Ti4TaN4 (I4/m), element: N | the filling of voids (the only filling that fitted) | incorporated N content x (atoms/f.u.): 1